Computed values

formula; symmetry; system; functional; remark; result
Zn2MoO4(TeO3); P21, monoclinic; N-for-O substitution, Wyckoff position 2a (0.5, 0.11, 0.73); r2SCAN with HSE06 band edges; -; "unpaired electrons (charge +3) 0.00; unpaired electrons (charge +2) 1; unpaired electrons (charge +1) 0.00; unpaired electrons (charge 0) 1; unpaired electrons (charge -1) 0.00"
CuSiO3 (copper(II) metasilicate); Pmma, orthorhombic; (001)-oriented surface, O (out of SiO) termination above Si (out of SiO) and 2 O, from the bulk band edges; DFT-HSE06; -; ionization potential 8.17 eV
LaNiSb (lanthanum nickel antimonide); F-43m, cubic; (110)-oriented surface, LaNiSb termination above LaNiSb; DFT-r2SCAN; -; "outer atoms move out from slab middle (La) 0.12 Å; outer atoms move out from slab middle (Ni) -0.34 Å; outer atoms move out from slab middle (Sb) 0.02 Å"
LuBiO3; Pnma; (100) surface, ending in 2 O over BiO, 2 Lu, BiO, 2 O, 2 O and BiO, from the bulk band edges; DFT-r2SCAN; -; electron affinity 2.67 eV
HgCd3Te4 (mercury cadmium telluride); P-43m, cubic; electron trapped by its own lattice distortion; r2SCAN+rVV10; no self-trapped carrier was found; trapping energy 0.00 eV
Rb2S2 (dirubidium disulfide); P-62m, hexagonal; P-for-S substitution, 4h site at (1/3, 2/3, 0.18); DFT-HSE06; -; "transition level above valence band (+1/0) 0.17 eV; transition level below conduction band (+1/0) 2.51 eV; transition level above valence band (0/-1) 1.88 eV; transition level below conduction band (0/-1) 0.80 eV"
Li5La5Si4N12; P-4b2, tetragonal; missing La atom, 2d position, fractional coordinates 0, 0.5, 0.5, optimal growth conditions for forming this defect; r2SCAN with HSE06 band edges; -; formation energy with Fermi level in mid gap 4.16 eV
vysotskite (PdS); P42/m; Br on S's site; DFT-HSE06; -; "transition level above valence band (+1/0) 0.83 eV; transition level below conduction band (+1/0) 0.02 eV"
sapphire (aluminum(III) oxide); -; Cl-for-O substitution complexed with a Ga-for-Al substitution; PBE0; -; "transition level above valence band (+2/+1) 0.41 eV; transition level above valence band (+1/-1) 7.00 eV"
CdSiP2 (cadmium silicon diphosphide); I-42d, tetragonal; neutral missing P atom, P-rich growth conditions; DFT-r2SCAN; -; "unrelaxed formation energy 3.35 eV; change of net moment 1 μB"
Y2(CO3)2(C2O4)·2H2O; Cmcm, orthorhombic; (010)-oriented surface, a half-occupied layer of O termination above C, from the bulk band edges; DFT-HSE06; -; ionization potential 9.27 eV
YCo3O6 (yttrium cobalt oxide); C2/m, monoclinic; missing O atom, 8j site, fractional coordinates 0.23, 0.33, 0.69, in equilibrium with the competing phases the host would decompose into; r2SCAN with HSE06 band edges; -; "formation energy with Fermi level at valence band top (charge +1) 1.54 eV; formation energy with Fermi level at valence band top (charge 0) 3.17 eV; formation energy with Fermi level at valence band top (charge -1) 6.19 eV; formation energy with Fermi level at valence band top (charge -2) 9.78 eV"
SrNi2Al9; P6/mmm; (20-21) surface, ending in NiAl over 2 Al; DFT-r2SCAN; -; tensile surface stress averaged over directions 2.0 N/m
alpha-tin difluoride; C2/c, monoclinic; (10-1)-oriented surface, F termination above Sn, from the bulk band edges; DFT-HSE06; -; ionization potential 5.81 eV
intermetallic VPd6In; P4/mmm, tetragonal; (101)-oriented surface, a half-occupied layer of PdIn termination above Pd; DFT-r2SCAN; -; surface energy 1.82 J/m²
quartz-type gallium(III) arsenate; -; (01-12)-oriented surface, O termination above O; DFT-r2SCAN; -; surface energy 0.71 J/m²
HfTiO4; P2/c; interstitial Ti; r2SCAN with HSE06 band edges; further charges may be stable; "transition level above valence band (+4/+3) 3.25 eV; transition level below conduction band (+4/+3) 1.58 eV; transition level above valence band (+3/+2) 3.54 eV; transition level below conduction band (+3/+2) 1.29 eV; transition level above valence band (+2/+1) 3.77 eV; transition level below conduction band (+2/+1) 1.06 eV"
BeZnGe2As4; I-4; Li on Zn's site; r2SCAN with HSE06 band edges; -; "transition level above valence band (0/-1) 0.03 eV; transition level below conduction band (0/-1) 1.28 eV"
C10H8Cl2N2OPb; C2, monoclinic; (101)-oriented surface, H termination above H and HCl; r2SCAN+rVV10; -; "filled surface states above valence top 0.12 eV; empty surface states below conduction bottom 0.13 eV; tensile surface stress averaged over directions 0.0 N/m"
Ni3B (trinickel boride); Pnma, orthorhombic; dilute limit of Al doping; DFT-r2SCAN; "it replaces Ni; with a chemical potential of -0.1 eV for the replaced atom"; heat of solution from its element -1.06 eV
CdZn3S4 (cadmium zinc sulfide); P-43m, cubic; -; DFT-r2SCAN; -; volume 20.9 Å³ per atom
Sc4Co7Ge6; Im-3m; (100) surface, ending in half a plane of Sc4Co2 over Ge; DFT-r2SCAN; -; tensile surface stress averaged over directions 1.3 N/m
wurtzite AlN; P63mc; Ge on Al's site next to Mg on Al's site; DFT-r2SCAN; -; lowest energy found relative to the nearest pair (charge 0, 4.37 Å apart) 0.18 eV
cubic dysprosium sesquioxide; -; (111)-oriented surface, 3 O termination above 3 O and 3 O; DFT-r2SCAN; -; surface energy 1.11 J/m²
D022 VPt3; I4/mmm, tetragonal; (101)-oriented surface, a half-occupied layer of V termination above Pt; DFT-r2SCAN; -; moment within spheres of topmost atoms (V) 1.70 μB
beta-plumbous oxide; Pbcm, orthorhombic; (100)-oriented surface, Pb termination above O, from the bulk band edges; r2SCAN+rVV10; -; electron affinity 2.55 eV
YMoB4 (yttrium molybdenum boride); Pbam, orthorhombic; (100)-oriented surface, B (out of YMoB) termination above B, YMo (out of YMoB), B, B, B, B, YMoB, B, B, YMoB and B, from the bulk band edges; DFT-r2SCAN; -; ionization potential 4.46 eV
ilmenite-type zinc metagermanate; -; interstitial H; r2SCAN with HSE06 band edges; -; "transition level above valence band (+1/0) 4.40 eV; transition level below conduction band (+1/0) 0.02 eV"
CuInSiS4; I-4, tetragonal; (110)-oriented surface, S termination above Si, from the bulk band edges; DFT-r2SCAN; -; ionization potential 6.06 eV
AgIn(SO4)2; C2/m, monoclinic; C-for-O substitution, 4i Wyckoff site with reduced coordinates (0.25, 0, 0.44); DFT-HSE06; further charges may be stable; "transition level above valence band (+2/0) 1.53 eV; transition level below conduction band (+2/0) 2.78 eV; transition level above valence band (0/-1) 3.17 eV; transition level below conduction band (0/-1) 1.14 eV; transition level above valence band (-1/-2) 3.23 eV; transition level below conduction band (-1/-2) 1.08 eV"
LiNbF6; R-3; (10-14) surface, ending in half a plane of F over half a plane of F and LiNbF2; DFT-r2SCAN; -; calculated gap at face 5.47 eV
Lu0.35Bi0.65VO4; I41/a; random alloy; DFT-HSE06; -; calculated band gap 3.45 eV